{"formula": "Cs₂Pt₃Te₄", "sg": "Fmmm", "xc": "PBEsol", "volume [Å³/atom]": 32.9}